When ordered Si0.5Sn0.5O2 (space group Cmmm, #65) is calculated with PBE, the me* is 0.25 m_0.
When Cu4In3ScO8 (space group P2/m, #10) is calculated with LDA, the me* is 0.49 m_0.
When BaHgF4 (space group R-3m, #166) is calculated with GLLB-SC, the me* is 0.77 m_0.
When ilmenite-type LiNbO3 (space group R-3, #148) is calculated with PBEsol (remark: doubtful), the me* is 2.09 m_0.
When Ga3AlAs3Sb (space group Pmm2, #25) is calculated with LDA (remark: doubtful: the gap is so narrow that the bands may be inverted), the me* is 0.02 m_0.
When Ag2SnBr4Cl2 (space group I4/mmm) is calculated with PBEsol, the me* is 0.26 m_0.
We ran PBE on Sc2InAlN4 (space group C2/m) (remark: doubtful) and found that its me* is 0.64 m_0.
We ran AM05 on Pb3Sn2TiO9 (space group Pm, #6) (ε_biax = +0.8% in the (001) plane) and found that its me* is 0.44 m_0.
We ran PBE+D3(BJ)+SOC on RbSnBr3 (space group Pm-3m, #221) (ε_biax = -0.5% in the (111) plane) (remark: doubtful: the gap is so narrow that the bands may be inverted) and found that its me* is 0.06 m_0.
We ran r2SCAN on ordered PbS0.75Se0.25 (space group C2/m, #12) (remark: doubtful) and found that its me* is 0.17 m_0.
When AuAlTi2O6 (space group Pmm2, #25) (under an applied pressure of 5 GPa) is calculated with PBE (remark: doubtful), the me* is 1.44 m_0.
When KMgBO3 (space group P6_3/mmc, #194) is calculated with r²SCAN+rVV10, the me* is 0.46 m_0.